r²SCAN ΔSCF on r²SCAN+rVV10 geometries gives an N atom (in C6H14N; bonded to 2 C, and to Ti of the surface) of the adsorbed product of the step SiH3(NiPr2) → SiH3* + NiPr2* on bare (110) surface of rutile TiO2 (coverage 0.87 per nm²) (remark: its lab check passed, but had no case like this; the product may have lower forms) a binding energy Eb of the nitrogen 1s level with respect to the vacuum level of the surface without adsorbates (calibrated to one measured line) of 403.23 eV. r²SCAN ΔSCF predicts that an In atom (with a share of the trapped electrons; neighbours O at 2.06, 2.16, 2.18 and 2.43 Å; nearest metal In at 2.85 Å; 2.09 Å from the defect) at an O vacancy holding one H (charge -1; as H on metal; the missing O was bonded to 3 In and 1 Zn; nearest metals In at 2.1 Å, In at 2.1 Å, Zn at 2.2 Å, In at 2.6 Å and Zn at 3.7 Å) in amorphous In-Ga-Zn oxide (In:Ga:Zn = 10:1:1) (remark: not checked against measurements; a learned potential made the glass; it may ionize in a larger cell; metals trap two of the electrons, and in HSE06 such forms are almost never as stable as charge +1; without the cell's charged background, about 0.2 eV higher per unit of positive charge) has an In 3d XPS binding energy shift vs. the mean over In atoms in the defect-free film of -0.32 eV. HSE06 on r²SCAN geometries predicts that an O atom (bonded to 3 In and 1 Zn; 2.59 Å from the defect) at interstitial H (charge +1; as a hydroxyl; nearest metals Zn at 2.4 Å, In at 2.8 Å, In at 2.8 Å, In at 2.9 Å and In at 3.2 Å) in amorphous indium zinc oxide with an atomic In:Zn ratio of 2:1 (remark: such values missed their lab check; a learned potential made the glass) has a C_Q(¹⁷O) of 3.85 MHz. PBEsol predicts that tetragonal (P42/nmc) Hf0.5Zr0.5O2 co-doped with 3.12 at.% Sr and 6.25 at.% Ta (cation basis) (stress-free, one quasi-random Zr15Hf14Ta2SrO64 cell) (remark: not checked against measurements; the tetragonal cell is distorted, and is tetragonal only on average) has a short lattice constant of the pseudocubic cell of 5.090 Å, an intermediate pseudocubic lattice constant of 5.095 Å and a longest pseudocubic lattice parameter of 5.157 Å. r²SCAN+rVV10 predicts that an antiparallel bilayer of CdI2-type ZnBr2 on GaSe with its upper layer shifted 1/6 of the cell's long diagonal from AbbA AcB stacking (sites lettered from the bottom, anions in capitals, strained to a common lattice, AbbA BaC is at 1/3) (remark: not checked against measurements) has a total energy minus that of the AbbA BaC structure of 36.39 meV per unit cell, an interlayer gap Δz between the interfacial atomic planes of 3.649 Å and an electrostatic potential offset between vacuum plateaus (top minus bottom) of 46.4 mV. PBEsol on HSE06 geometries predicts that a complex of Li replacing Ga and Si replacing Ga (LiGa–SiGa) in gallium mononitride (GaN) (charge 0, spin 1/2, about Cs symmetry, nucleus: Si with 4 N at 1.73 to 1.79 Å, part of the defect, 5.13 Å from the atom with the most spin) has a Voronoi atomic spin population ρ of 0.000 electrons. harmonic transition-state theory on r²SCAN+rVV10//rev-vdW-DF2 gives the reaction AlH2(iPr-amd)* → AlH2* + iPr-amd* on Al-terminated NiAl(100) (iPr-amd: N,N'-diisopropylacetamidinate) (remark: the same calculation in rev-vdW-DF2 missed its lab check on barriers; the barrier may be far too high, as the path may not begin at the reactant's lowest pose) a log10(kf/s⁻¹) at 200 °C of 5.8, a log10(kf/s⁻¹) at 300 °C of 7.2, a log10(kf/s⁻¹) at 400 °C of 8.2, a log10 of the backward rate constant in site⁻¹ s⁻¹ at 300 °C and unit coverages of 4.0 and a log10 of the reactive uptake coefficient per gas-surface collision at T = 300 °C of 0.0. RPBE molecular dynamics gives one impact of a neutral 25 eV He atom on bare W(100) surface (incident along the normal, on a line that passes 0.55 Å from W at the top and 1.49 Å from W 1.5 Å below the top, slab at 0 K) (remark: not checked against measurements; the slab relaxed to another structure in this functional; one trajectory, not a mean) an E_kin(reflected He) of 22.19 eV and a final-to-initial energy ratio of scattered He of 88.8 %. rev-vdW-DF2 predicts that the reaction HCOOH* → CHOH* + O* on Ir(211) precovered with 1.6 (EtCp) per nm² (1.82 nm² cell) (remark: not checked against measurements) has a ΔEr (each adsorbed species calculated separately) of -0.72 eV. r²SCAN+rVV10 gives the reaction In-O + CH3OH → In-OCH3 + H-O of one molecule with one In-O bond in amorphous In2O3 (at one 2.16 Å bond picked as typical, with the attacked In bonded to 6 O, and the leaving O to 4 In at angles of 100°, 110° and 127° to the bond, before the molecule comes) (remark: a learned potential made the glass) an attacked-In Bader charge of 1.92 e and a Bader charge of the leaving oxygen of -1.28 e. CCSD(T)//ωB97X-D3(BJ) gives the gas-phase dissociative ionization e⁻ + GaBr3(OMe2) → GaBr2(OMe2) + Br⁺ + 2 e⁻ (remark: not checked against measurements) a thermochemical reaction threshold ΔE(0 K) of 15.49 eV. r2SCAN gives a complex of a substitutional Sn dopant and a native C interstitial (Sn(C)–C(i)) in cubic diamond (carbon) (in its lowest form at each charge) (remark: depends on the cell's size; the spin is unsure) a minimum principal component of the elastic dipole tensor for q = 0 (positive = expansive) of 55.6 eV, a second-largest principal component of the elastic dipole tensor for charge state 0 (positive if the defect expands the lattice) of 64.5 eV and a highest principal component of the elastic dipole tensor, P_max (charge state 0, positive for expansion of the host) of 111.4 eV. r²SCAN+rVV10 predicts that one Ne atom on free-standing monolayer 1H-MoS2 with a vacancy of one Mo and all its six S neighbours (at the transition state for passing through) has a distance from the centre plane of the sheet of 0.00 Å, an in-plane distance from the defect centre of 0.05 Å, a Bader charge q on the Ne atom of -0.11 e, a nearest-neighbor distance from guest Ne to sheet Mo of 3.11 Å, an aperture expansion (mean in-plane nearest-neighbor displacement away from the guest) of 0.04 Å and a greatest distance by which a membrane atom is displaced of 0.04 Å. r2SCAN predicts that an O atom (of a hydroxyl; neighbours Zn at 2.01 Å (which has 4 O), Zn at 2.07 Å (5 O), In at 2.48 Å (5 O); H at 0.978 Å; 0.98 Å from the defect) at interstitial H (charge -1; as a hydroxyl; nearest metals Zn at 2.4 Å, Zn at 2.5 Å, Zn at 2.8 Å, Zn at 2.8 Å and Zn at 2.8 Å) in amorphous indium zinc oxide with an atomic In:Zn ratio of 1:1 (remark: such values missed their lab check; a learned potential made the glass; it may ionize in a larger cell; metals trap two of the electrons, and in HSE06 such forms are almost never as stable as charge +1) has a C_Q(¹⁷O) of -5.39 MHz and an asymmetry parameter η of the electric field gradient tensor of 0.09. HISS predicts that a-In-W-O (In:W = 14:1) containing an H_i defect (156-atom sample no. 3) (remark: a learned potential made the glass; not checked against measurements) has a thermodynamic transition level (+1/-1) below EC (most favorable site per charge state, only hydride configurations at q = -1) of -0.88 eV and a thermodynamic (+1/-1) level measured downwards from the conduction band minimum, with the site optimized separately for each charge state of -0.76 eV. LAK with a full core hole on r²SCAN geometries predicts that an O atom (neighbours Ga at 1.92 Å (which has 4 O), Ga at 1.97 Å (4 O), In at 2.18 Å (5 O); 2.51 Å from the defect) at an O vacancy (charge +2; the missing O was bonded to 1 In and 2 Ga; nearest metals Ga at 2.3 Å, In at 2.3 Å, Ga at 2.8 Å, Ga at 3.2 Å and Ga at 3.2 Å) in amorphous InGaZnO_x (In/Ga/Zn molar ratio 1/3/2) (1 eV broadening, energy scale calibrated to ZnO's measured peak) (remark: such values missed their lab check; a learned potential made the glass) has a position of the 5th of 5 absorption peaks at the O K edge of 542.4 eV.